Calculated properties

[Hf(H3SiO4)2(OH)3(H2O)]⁻ anion in water, octahedral, singlet, ligand bound by 2 O, protonated at O ×6; ligand, in any protonation state: silicate by B3LYP-D4/C-PCM with 12 explicit outer waters → mean bond length from Hf to the ligand's O 2.071 Å, mean bond length from Hf to hydroxide 2.100 Å, mean bond length from Hf to water 2.259 Å, number of hydrogen bonds donated to the outer waters 5, number of hydrogen bonds accepted from the outer waters 8
non-crystalline Ga-Zn oxide of metal composition Ga:Zn = 2:1, Ga atom (bonded to 4 O; to 5 O without the defect; 2.30 Å from the defect) at an O vacancy holding two H (charge +2; as one H on metal and a hydroxyl; the missing O was bonded to 2 Ga and 2 Zn; nearest metals Ga at 1.7 Å, Ga at 2.3 Å, Zn at 2.4 Å, Zn at 2.5 Å and Ga at 3.5 Å) by r2SCAN meta-GGA (remark: such values missed their lab check; a learned potential made the glass) → quadrupole coupling C_Q of ⁷¹Ga -15.1 MHz, field-gradient asymmetry η 0.72
amorphous oxide with a metal composition of In:Ga:Zn = 5:1:3, O atom (neighbours Zn at 1.88 Å (which has 4 O), In at 2.05 Å (5 O), In at 2.09 Å (6 O); 3.1 Å from the defect) at interstitial H (charge -1; as H on metal; nearest metals In at 1.8 Å, In at 2.0 Å, Zn at 2.5 Å, Zn at 2.7 Å and In at 2.9 Å) by LAK ΔSCF on r2SCAN geometries (remark: not checked against measurements; a learned potential made the glass; usually not the lowest form at this charge; without the cell's charged background, about 0.2 eV higher per unit of positive charge) → core-level O 1s binding-energy shift (relative to its element's mean in the defect-free film) -0.34 eV
Si-O bond-breaking step in wet etching of SiO2 (modeled by the SiF3-OSi(OH)F2 cluster) by liquid water, associative mechanism, in pure water, 3 extra water molecules treated explicitly by r2SCAN-D4/SMD//B3LYP-D4 (remark: this method missed its lab check) → Gibbs energy of the product complex relative to the separated reactants (25 °C) -6.9 kJ/mol
tetragonal Al3Ru2 in #139, Ca-on-Al substitution, energetically preferred site among the inequivalent ones by optB86b-vdW on r2SCAN geometries (remark: not checked against measurements) → solution energy (against bulk Ca and bulk Al) 2.59 eV
a single Al adatom on Al(111) with Mo in a quarter of its top layer by GGA-PBEsol (remark: not checked against measurements; the added element's arrangement is assumed) → hopping diffusion barrier in the easiest direction 0.548 eV, barrier for exchange with a surface atom 0.118 eV
hydroxylated (010) surface of β-Ga2O3 with OH densities of 5.8 nm⁻² (terminal) and 5.8 nm⁻² (bridging), N atom (in C6H18N3Zr; bonded to 2 C and Zr; one of 2 alike) of the adsorbed product of the step O-H* + Zr(NMe2)4 → O-Zr(NMe2)3* + HNMe2, at a coverage of 0.73/nm² by r2SCAN ΔSCF on r2SCAN+rVV10 geometries (remark: its lab check passed, but had no case like this; the product may have lower forms) → core-level N 1s binding energy (from the vacuum level of the adsorbate-free surface, calibrated to one measured line) 402.09 eV
the reaction CH3OH* → CH2OH* + H* on Ru(10-15) precovered with 0.6 cymene per nm², 1.69 nm² cell, cymene: p-cymene by RPBE//rev-vdW-DF2 (remark: the search may have missed a lower arrangement of the layer; any barrier to entering the layer is left out) → energy of the transition state relative to the gas-phase reactant 0.38 eV
BSG (Si30B8O72, B:Si = 4:15), one triplet O2 molecule, at one cell's bottleneck, in a ring of 7 Si, 3 B and 10 O atoms, centred 2.49 Å from the nearest atom of the undisturbed glass, closest contact O to O 2.65 Å by r2SCAN+rVV10 (remark: not checked against measurements; the glass is a bond-switching model; the search can miss sites where the gas takes an electron or reacts) → barrier to permeation (highest point of the easiest path through the glass, relative to the free gas) 0.12 eV, barrier to diffusion (highest point of the easiest path through the glass, relative to the lowest site) 0.42 eV, zero-point correction to the barrier to permeation 0.04 eV
amorphous oxide with a metal composition of In:Ga:Zn = 5:1:6, Zn atom (neighbours O at 1.90, 1.98 and 2.00 Å; nearest metal Zn at 2.80 Å; 1.89 Å from the defect) with the most spin in its sphere at an O vacancy with one H 2.7 Å away (charge 0; as H on metal; the missing O was bonded to 1 In and 3 Zn; the metals nearest to the vacant site are Zn at 1.9 Å, Zn at 2.0 Å, In at 2.2 Å, Zn at 2.2 Å and Zn at 3.1 Å) by LAK on r2SCAN geometries (remark: a learned potential made the glass; it may ionize in a larger cell; this form is never the stable one in HSE06) → net s spin on the atom (in its PAW sphere) 0.060 electrons, net p spin on the atom (in its PAW sphere) 0.049 electrons, net d spin on the atom (in its PAW sphere) 0.005 electrons
Ge–Sn oxidation reaction between HO2⁻ and the GeF3–SnH3 molecular cluster model of GeSn in aqueous solution, 3 additional explicit water molecules, 1 M etchant, stepwise oxidation by LC-ωPBE-D3(BJ)/SMD//B3LYP-D4 (remark: this method missed its lab check; the change with temperature is unreliable; another path, with a much lower barrier, may be taken instead; a lower path may exist) → log10 of the Eyring rate per bond in s⁻¹ (80 °C, 1 mol/L of etchant) -2.8
cubic trinickel aluminide (Ni3Al) in #221, O atoms dispersed at random in the lattice interstices, 2.9 for every 100 sites of the host lattice, starting from ferromagnetic order, stationary atoms, mean over transport directions, conductivities of both spins summed by LDA + Kubo-Greenwood on PBEsol geometries (remark: not checked against measurements; spin mixing could raise it; any ferromagnetism of this host is weak, and may not be real) → residual resistivity 77.8 μΩ cm, residual resistivity per defect concentration 27 μΩ cm per % of sites
diamond (carbon), C self-interstitial complexed with substitutional Ge, charge +1, spin 1/2, about C1 symmetry, nucleus: C with 3 C at 1.30 to 1.44 Å, part of the defect and with the most spin by r2SCAN on HSE06 geometries (remark: in a test radical the isotropic part was over 25% off the all-electron value) → isotropic ¹³C hyperfine coupling a 141 MHz, axial ¹³C hyperfine coupling b (A∥ = a + 2b) 61.4 MHz
AlClI2 adsorbed on η2-CuAl(001) terminated by Al and Cu (axes b < c < a) by optB88-vdW//rev-vdW-DF2 (remark: the same calculation in rev-vdW-DF2 missed its lab check) → adsorption energy (negative if bound) -2.52 eV, formation energy (against Al(s), HCl(g), HI(g) and H2(g)) -5.58 eV
clean NiSi(010) (Pnma setting, b the shortest axis), O atom (bonded to S, and to Si of the surface; one of 2 alike) of intact adsorbed SO2, at a coverage of 0.89/nm² by r2SCAN on r2SCAN+rVV10 geometries (remark: the thin slab distorts; the surface is metastable, as it has a lower form) → Bader charge of O (ground state) -1.37 e, Bader charge of O (with the core hole, counting its charge) -0.85 e, adsorbate's gain of Bader electrons with the core hole (which overstates the charge transfer) 0.58
bare α-quartz SiO2(0001), closed by siloxane bridges, etch step (*O)2SiF2 + HF(g) + NH3(g) → (*O)SiF3 + *OH + NH3(g) (HF breaking the Si-O back bond, with NH3 as the proton's relay; once the site has reacted with 2 HF), 1.44 nm² cell by rev-vdW-DF2//r2SCAN+rVV10 (remark: r2SCAN+rVV10 missed its lab check on barriers; a barrierless path may exist; a higher saddle may lie on the way; the saddle covers only a later part of the step; the saddle covers only part of the step) → reverse barrier (from the adsorbed products) 0.08 eV
Y segregated at the Σ9 (221)[1-10] symmetric tilt grain boundary in bcc Mo, one solute per 0.89 nm² of boundary area by GGA-PBEsol (remark: only its sign in r2SCAN was checked against measurements) → Rice-Wang change in the work of separation per solute atom (negative if embrittling) (solute left where the cleavage finds it) -0.48 eV
metathesis reaction InCl3 + SiF4 → InCl2F + SiClF3 in the gas phase by transition-state theory with Eckart tunneling on CCSD(T)//ωB97X-D3(BJ) (remark: not checked against measurements; part of the path wasn't followed, so the barrier may be higher; its basis overbinds saddles with such heavy atoms, so the barrier is probably too low) → log10 of the rate constant in cm³ molecule⁻¹ s⁻¹ (100 °C, high-pressure limit) -24.7, log10 of the rate constant in cm³ molecule⁻¹ s⁻¹ (200 °C, high-pressure limit) -21.9, log10 of the rate constant in cm³ molecule⁻¹ s⁻¹ (300 °C, high-pressure limit) -20.5, log10 of the rate constant in cm³ molecule⁻¹ s⁻¹ (400 °C, high-pressure limit) -19.5
antiparallel bilayer of CdI2-type ZnBr2 on ZrSe2 midway between AbC AcB and AbC BaC stacking, stacking listed bottom to top, anions in uppercase, layers strained to a common in-plane lattice constant by HSE06-D3(BJ) on r2SCAN+rVV10 geometries (remark: not checked against measurements) → electrostatic potential step (vacuum above minus below) 72.3 mV
4H-silicon carbide, vacancy on the C sublattice complexed with a P-on-Si substitution, C k site and Si k site, total magnetization 0 μB at defect charge +1 and 1 μB at 0, relaxed to a metastable local minimum at charge +1 by DD-r2SCAN (remark: such values missed their lab check) → vertical emission energy if radiative (electron capture at charge +1) 0.82 eV, vertical photoionization energy (electron release from charge 0) 1.89 eV, vertical emission energy if radiative (hole capture at charge 0) 1.61 eV, vertical photoionization energy (hole release from charge +1) 2.68 eV
polar orthorhombic (Pca21) Hf0.75Zr0.25O2 with Si on 6.25% of the cation sites, stress-free, one quasi-random Hf23Zr7Si2O64 cell, uniform polarization reversal with the polar and spacer layers swapping roles by r2SCAN+rVV10 (remark: not checked against measurements) → switching barrier 39.8 meV per formula unit, energy of the reversed state relative to the start, with the dopants left in place -3.9 meV per formula unit, spontaneous polarization (half the charge switched along c) 40.9 μC/cm²
zinc-blende AlP in F-43m, B on P's site, in the growth that favours it most, with chemical potentials relative to the elements of -0.13 eV for B and -1.49 eV for P by r2SCAN with HSE06 band edges (remark: not checked against measurements) → formation energy with Fermi level at valence band top (charge +2) 3.44 eV, formation energy with Fermi level at valence band top (charge +1) 2.91 eV
β-Si3N4(0001) with 6.0 NH2 and 6.0 NH per nm², N atom (in C4H12N2Sb; bonded to 2 C and Sb; one of 2 alike) of the adsorbed product of the step N-H* + Sb(NMe2)3 → N-Sb(NMe2)2* + HNMe2, coverage 0.67 per nm² by r2SCAN ΔSCF on r2SCAN+rVV10 geometries (remark: its lab check passed, but had no case like this; the product may have lower forms) → initial-state part of the N 1s shift (relative to the substrate's own line) 1.53 eV
Pd2Si in P-62m, free-standing 0.55 nm thick (0001) film, 3 atomic layers, both faces Pd/Si-terminated and cut 1.75 Å above the next Pd/Si layer, 300 K, current along [1-100] by PBEsol + non-self-consistent spin-orbit coupling on rescaled r2SCAN geometries (remark: not checked against measurements) → ballistic conductance per width 5.22 G₀/nm, ballistic conductance per cross-sectional area 0.746 ×10¹⁵ S/m², ratio to the bulk's ballistic conductance per area 2.18, ratio to the bulk's conductivity (at the same constant relaxation time) 1.34
substitutional nitrogen impurity (N_O) in amorphous In-Ga-Zn-O of composition In:Ga:Zn = 2:3:1 by DD-PBE0 (remark: a learned potential made the glass; not checked against measurements, and a related check on crystals missed; a single hole may be bound too weakly) → standard deviation over sites of the transition level (+1/0) 0.60 eV, standard deviation over sites of the transition level above valence band (+1/0) 0.54 eV
SiHN(C(CH3)(NCH3))(CH3)* → Me-amd* + SiH* on the Co(0001) surface, Me-amd: N,N'-dimethylacetamidinate by harmonic transition-state theory on optB88-vdW//rev-vdW-DF2 (remark: the same calculation in rev-vdW-DF2 missed its lab check on barriers) → log10 of the forward rate constant in s⁻¹ (200 °C) 10.9, log10 of the forward rate constant in s⁻¹ (300 °C) 11.3, log10 of the forward rate constant in s⁻¹ (400 °C) 11.6, log10 of the backward rate constant in s⁻¹ (300 °C, per site at unit coverages) 10.3
m-hafnia, Sc-on-Hf substitution complexed with a Sc-on-Hf substitution, charge -1, spin 1/2, about C1 symmetry, nucleus: O with 2 Hf at 2.03 to 2.11 Å and 1 Sc at 2.06 Å, 2.81 Å from the atom with the most spin by PBEsol on HSE06 geometries (remark: this charge is never the stable one) → isotropic ¹⁷O hyperfine coupling a -4.97 MHz, axial ¹⁷O hyperfine coupling b (A∥ = a + 2b) -11.7 MHz, quadrupole coupling eQVzz/h of ¹⁷O -1.26 MHz, net spin on the atom (in its Voronoi cell) 0.076 electrons
V_O–2F complex near the Al2O3/Al0.25Ga0.75N(0001) interface, Ga-face (0001) Al0.25Ga0.75N/a-Al2O3 interface 1, 0.8 Å into the Al2O3 by r2SCAN meta-GGA (remark: one site in one model; a nearby site is lower; a lower state of another sort isn't counted; a lower structure may be missing; not checked against measurements) → passivation reaction energy (negative if exothermic) exchanging atoms with F2 molecules (Fermi level at mid-gap of Al0.25Ga0.75N) -8.24 eV, passivation reaction energy (negative if exothermic) from 2 HF, releasing H2 (Fermi level at mid-gap of Al0.25Ga0.75N) -2.61 eV
tetragonal STO in #140, Tc-on-Ti substitution, charge 0, spin 3/2, about C1 symmetry, nucleus: Ti with 6 O at 1.88 to 2.05 Å, 3.9 Å from the atom with the most spin, mean of 3 alike by HSE06 hybrid DFT (remark: hardly checked against measurements for such a metal; some of the distortion may be the host's own) → isotropic ⁴⁷Ti hyperfine coupling a 0.86 MHz, axial ⁴⁷Ti hyperfine coupling b (A∥ = a + 2b) -0.06 MHz
tetragonal Cu2LaSi2 in #139, grain-boundary-free, perfectly rough surfaces (p = 0), orientationally averaged by PBEsol + a Boltzmann size-effect model (remark: not checked against measurements; its bulk resistivity comes from a calculation that missed its lab check) → square-wire resistivity at 295 K (5 nm wide) 41.3 μΩ cm, square-wire resistivity at 295 K (10 nm wide) 26.6 μΩ cm, square-wire resistivity at 295 K (20 nm wide) 19.1 μΩ cm, square-wire resistivity at 295 K (50 nm wide) 14.6 μΩ cm
reaction N2H4* → 2 NH2* on Ir(211) precovered with 1.6 hfac per nm², 1.82 nm² cell, hfac: hexafluoroacetylacetonate by harmonic transition-state theory on RPBE//rev-vdW-DF2 (remark: any barrier to entering the layer is left out) → log10 of the reaction probability per collision from the gas (300 °C, if the layer doesn't block it) 0.0
excess oxygen atom in a-W39Si23N38, single cell, most stable site, neighbours Si 1.69, Si 1.70, W 2.31 Å, no ZPE by r2SCAN meta-GGA (remark: not checked against measurements; a most stable site has a host atom moved to another place, and a lower one may have been missed; a learned potential made the glass) → solution energy at the most stable site (per atom, from triplet O2 gas) -3.59 eV